According to rev-vdW-DF2, subsurface O interstitial at the Si-terminated Mo₃Si(110) surface (O coverage 4.4 atoms/nm² (3 per cell), most weakly bound atom at its most stable site 2.15–4.3 Å below the surface, the rest staying adsorbed) has a max. host atom displacement (combined effect of all O in the cell) of 0.40 Å and a host-lattice strain energy per cell due to all O atoms of 1.71 eV.
According to PBEsol (partly with r2SCAN force constants) + T-matrix and Boltzmann transport, Se on Si's site in diamond cubic Si [Fd-3m] (charge +1, 1 unpaired electron, no free-carrier scattering, 1e20 defects/cm³) (remark: the same calculation in r2SCAN missed its lab check on dopants that give free carriers; leaves out scattering by the defect's spin or reorientation; from a small supercell, whose images affect the defect strongly) has an average phonon-defect scattering rate at 1 THz due to force-constant changes only of 0.19 ns⁻¹, an average phonon-defect scattering rate at 1.5 THz due to force-constant changes only of 1.1 ns⁻¹, an average phonon-defect scattering rate at 2 THz due to force-constant changes only of 4.5 ns⁻¹, an average phonon-defect scattering rate at 3 THz due to force-constant changes only of 91 ns⁻¹, an average phonon-defect scattering rate at 4 THz due to force-constant changes only of 73 ns⁻¹ and an average phonon-defect scattering rate at 6 THz due to force-constant changes only of 55 ns⁻¹.
According to ωB97M-V/C-PCM//B3LYP-D4, the aqueous cleavage of the Si-N bond of Si(NHSiH3)(NH2)2-NHSiH3 (a cluster model of silicon nitride) by F⁻ (3 further explicit waters, etchant at 1 mol/L, associative path) (remark: this method missed its lab check; ωB97M-V's Si-N barriers are far below those from measured etch rates) has a largest free energy barrier at 25 °C measured from the reactants or any preceding minimum of 81.9 kJ/mol and a log10(k_Eyring/s⁻¹) per bond at 25 °C with 1 mol/L etchant of -1.6.
According to one-shot HSE06 on r2SCAN+rVV10 orbitals and geometries, a free-standing (110) slab of polar orthorhombic (Pca21) HfO₂ with 8 cation layers (c as the polar axis, biaxial strain of -1.5%, no adsorbates) (remark: not checked against measurements; the k-mesh can miss a band edge) has an E_vac − E_CBM(bulk) averaged over both faces of 0.67 eV.
According to r2SCAN+rVV10 + harmonic transition-state theory on rescaled rev-vdW-DF2 geometries and vibrations, inward diffusion of O at the Ni-terminated δ-Ni2Si(100) surface (axes b < a < c, the most weakly bound atom of an adsorbed layer of 5.7 O atoms/nm² (3 per cell), with the others left on the surface, from its most stable site up to 2.15 Å deep to that 2.15 to 4.3 Å deep) (remark: not checked against measurements; a whole plane shifted sideways, so it may depend on the slab's size) has a log₁₀[k(200 °C)/s⁻¹] of -13.9, a log₁₀[k(300 °C)/s⁻¹] of -9.2 and a log₁₀[k(400 °C)/s⁻¹] of -5.9.
At the r2SCAN+rVV10 level, a neutral Al atom on Ga's site in clean GaAs(001)-c(4×4)β surface (periodic surface cell, 1.28 nm²) shows a mean distance from Al in the third atomic layer to its bonded host neighbours of 2.49 Å, a mean length of the Al atom's bonds to the host (in the fifth atomic layer) of 2.46 Å, a mean length of the Al atom's bonds to the host (in the seventh atomic layer) of 2.46 Å and a mean length of the Al atom's bonds to the host (in the ninth atomic layer) of 2.45 Å.
At the rev-vdW-DF2 level, the (100) facet of CoSi, Co/Si-terminated, with adsorbed SiH (cell cross-section 1.17 nm^2) (remark: at best metastable in rev-vdW-DF2) shows a work function at a coverage of 11.1 per nm² of 4.53 eV and a mean Bader partial charge summed over each adsorbate, at 11.1 adsorbates per square nanometer of 0.15 e.
At the LAK on r2SCAN geometries level, an O atom (bonded to 2 Ga and 2 Zn; 3.17 Å from the defect) at interstitial H (charge -1; as a hydroxyl; nearest metals Ga at 2.4 Å, Ga at 2.5 Å, Zn at 2.5 Å, Ga at 2.7 Å and Ga at 2.9 Å) in amorphous GaZnO_x (Ga/Zn = 1/1) (remark: such values missed their lab check; a learned potential made the glass; metals trap two of the electrons, and in HSE06 such forms are almost never as stable as charge +1; includes a lasting rearrangement of the glass) shows a ¹⁷O quadrupolar coupling constant C_Q of -3.10 MHz.
According to hybrid DFT (HSE06), Ga_Zr in monoclinic zirconium dioxide (q = -1) has an interatomic distance r(Ga–O) to the 7th closest O atom of 2.70 Å and a bond-stretching force constant k between Ga and its 7th closest O atom of -1.8 eV/Å².
At the LAK on r2SCAN geometries level, an O atom (neighbours Ga at 1.94 Å (which has 5 O), Zn at 1.95 Å (3 O), Zn at 2.05 Å (5 O), In at 2.23 Å (6 O); 3.09 Å from the defect) at an O vacancy (charge +1; the missing O was bonded to 1 Ga and 3 Zn; nearest metals Zn at 1.8 Å, Zn at 2.1 Å, Zn at 2.3 Å, Ga at 2.7 Å and Zn at 2.9 Å) in amorphous In-Ga-Zn oxide (In:Ga:Zn = 1:3:6) (remark: not checked against measurements; a learned potential made the glass; this form is never the stable one in HSE06) shows a ¹⁷O a_iso of -40.1 MHz, a smallest-magnitude principal value of the ¹⁷O hyperfine tensor of -31.2 MHz, a ¹⁷O hyperfine tensor eigenvalue of second-largest magnitude of -31.4 MHz and a largest-magnitude principal value of the ¹⁷O hyperfine tensor of -57.6 MHz.
At the PBE0-D3(BJ) level, gaseous Ge(OiPr)4 shows a magnitude of the dipole moment of 0.02 D, a highest occupied molecular orbital (HOMO) energy of -7.81 eV, a calculated E_LUMO − E_HOMO of 7.57 eV, a zero-point vibrational energy (ZPVE) of 1035.5 kJ/mol, a standard molar entropy at 298 K of 668 J/(mol K) and a harmonic frequency of the strongest IR band of 1008 1/cm.
At the r2SCAN+rVV10 level, the reaction Ru(dmbd)(CO)2* + H2 → Ru(dmbd)(CO)2(H2) (which leaves the surface) on amorphous Si3N4 with 4.3 NH2 and 4.3 NH per nm², carrying the product of Ru(dmbd)(CO)3 → Ru(dmbd)(CO)2* + CO (simulation cell cross-section 1.16 nm²) (remark: one patch of a glass that a learned potential made; the slab has a lower form) shows a transition-state Bader charge of the reacting N atom of -1.61 e and a transition-state Bader charge of the reacting Ru atom of 0.79 e.
According to DFT-PBEsol, O_C in rock salt titanium monocarbide [Fm3̄m, #225] (remark: not checked against measurements) has a one third of the trace of the isotropic elastic dipole tensor, Tr(P)/3 (positive if the defect expands the lattice) of -1.0 eV.
At the r2SCAN+rVV10 level, the P21/c monoclinic phase of ZrO₂ with In dopants at 6.25% of cation sites and charge-neutralizing O vacancies at 1.56% of sites (fully relaxed, single Zr₃₀In₂O₆₃ SQS) shows a direction-averaged clamped-strain static permittivity of 19.3, a lowest principal clamped static permittivity ε^S of 15.9, a second-largest principal static permittivity at constant strain of 20.3 and a greatest principal value of the static relative permittivity tensor at zero strain change of 21.8.
According to LC-ωPBE-D3(BJ)/SMD//B3LYP-D4, Ge–Si bond cleavage in Ge(SiH₃)F₂-SiH₃ (a cluster model of SiGe) by F⁻ in aqueous solution (3 added explicit waters, c(etchant) = 1 mol/L, along the associative path) (remark: this method missed its lab check) has a ΔG of the reactant complex vs. separated reactants (25 °C) of 29.4 kJ/mol, a first transition-state free energy referenced to the reactants at infinite separation (germanium–fluorine bond formation, 25 °C) of 43.4 kJ/mol, a Gibbs energy change from the separated reactants to the first intermediate (adduct) at 25 °C of 13.4 kJ/mol, a relative free energy of TS2 at 25 °C (Ge-O bond formation, separated reactants taken as zero) of 77.5 kJ/mol, a Gibbs free energy of the second intermediate (adduct) relative to the separated reactants at 25 °C of 74.4 kJ/mol and a G_rel of the 3rd TS (Ge-Si bond-breaking step, T = 25 °C, zero at isolated reactants) of 151.4 kJ/mol.
According to LAK + Boltzmann transport with a constant mean free path, CoSn-type RhPb (DFT-r2SCAN optimised crystal structure) (remark: the same calculation in r2SCAN missed its lab check; so anisotropic that a polycrystal's value can lie far from the mean) has an ordinary low-field Hall coefficient RH for B ∥ a at 295 K (negative for electrons) of 0.248 ×10⁻¹⁰ m³/C, a low-field ordinary Hall coefficient RH at 295 K for B ∥ c of -24.6 ×10⁻¹⁰ m³/C and a 295 K ordinary Hall coeff. (low field, avg. over directions, − for electrons, + for holes) of -8.05 ×10⁻¹⁰ m³/C.
According to r2SCAN-D4/SMD//B3LYP-D4, the breaking of the silicon-silicon bond in SiH₂(SiH₃)-SiH₃ (a molecular model of silicon) by the OH⁻ ion in water (3 added explicit waters, c(etchant) = 1 mol/L, along the associative path) (remark: this method missed its lab check; in ωB97M-V/SMD it lies below a neighboring minimum, so is no barrier from that side) has a Gibbs free energy of TS3 (H transfer) relative to the separated reactants at 25 °C of 30.3 kJ/mol.
At the harmonic transition-state theory on optB88-vdW//rev-vdW-DF2 level, the reaction Al(C2H5)F* → Al(C2H5)* + F* on Al/Ir-terminated IrAl(110) (remark: the same calculation in rev-vdW-DF2 missed its lab check on barriers) shows a decadic logarithm of the forward rate coefficient in s⁻¹ at 200 °C of 4.0, a decadic logarithm of the forward rate coefficient in s⁻¹ at 300 °C of 5.6, a decadic logarithm of the forward rate coefficient in s⁻¹ at 400 °C of 6.7 and a log10 of the backward rate constant in site⁻¹ s⁻¹ at 300 °C and unit coverages of 12.3.
At the scalar-relativistic Hartree-Fock level, the vanadium–lutetium neutral-atom pair in isolation (b = 0 trajectory on the lowest electronic state found, as a function of relative translational energy) (remark: not checked against measurements) shows a classical turning point at 3000 eV of 0.443 Å.
At the r2SCAN-D4//ωB97X-D3(BJ) level, the gas-phase dissociative electron attachment e⁻ + HfCl(OMe)2 → Hf(OMe)2⁻ + Cl (remark: not checked against measurements) shows a 0 K thermochemical threshold energy of 5.13 eV.
At the transition-state theory with Eckart tunneling on PW6B95-D3(BJ)//ωB97X-D3(BJ) level, the gas-phase ligand exchange SiH3N(CH3)2 + AlH3 → SiH4 + AlH2(N(CH3)2) (remark: not checked against measurements; overstated, as the saddle lies below the reactants) shows a log10 k at 100 °C (high-pressure limit, k in cm³ molecule⁻¹ s⁻¹) of -9.3, a log10 k at 200 °C (high-pressure limit, k in cm³ molecule⁻¹ s⁻¹) of -9.6, a log10 k at 300 °C (high-pressure limit, k in cm³ molecule⁻¹ s⁻¹) of -10.2 and a log10 k at 400 °C (high-pressure limit, k in cm³ molecule⁻¹ s⁻¹) of -10.7.
At the DFT (r2SCAN) level, Ruᵢ migration in InP (indium(III) phosphide) (path: the lowest for long-range travel, charge 0) (remark: a rival form or path lies close; this method missed its lab check) shows a diffusion barrier at -1.5% volume change under isotropic (hydrostatic) strain of 0.513 eV, a diffusion barrier at +1.5% volume change under isotropic (hydrostatic) strain of 0.489 eV, an activation energy for migration in the most favorable orientation, (001) biaxial strain of -2% of 0.482 eV, an activation energy for migration in the most favorable orientation, (001) biaxial strain of +2% of 0.460 eV, an activation energy for migration in the most favorable orientation, uniaxially stressed along [110] to -1% strain of 0.512 eV and an activation energy for migration in the most favorable orientation, uniaxially stressed along [110] to +1% strain of 0.497 eV.
At the PBE0-D3(BJ) level, the gas-phase reaction CH3C(CH3)C(CH3)CH3 → dmbd + H2 (dmbd: 2,3-dimethylbutadiene) shows a transition-state imaginary frequency, given as a positive number of 1176 1/cm, a C-H bond length in the transition state (breaking bond) of 1.631 Å and a hydrogen–hydrogen distance in the transition state (bond being made) of 0.91 Å.
According to transition-state theory on optB88-vdW//r2SCAN+rVV10, the reaction O-H* + MoCl5 → O-MoCl4* + HCl at a full inhibitor layer of (dimethylamino)trimethylsilane (bound by SiMe3(NMe2) + H* → SiC3H9* + C2H7N; 3.9 per nm²) on amorphous Ta₂O₅ film surface with an areal OH density of 4.7/nm² (1.27 nm² periodic slab, gas held at 10 Pa) (remark: not checked against measurements; a surface atom is drawn up, over an unknown barrier; from a constrained structure, not a true saddle; one patch of a glass that a learned potential made; the slab has a lower form; with estimated vibrations) has a log10 k_fwd (k_fwd in s⁻¹, adsorbed reactant) at 400 °C of -18.8.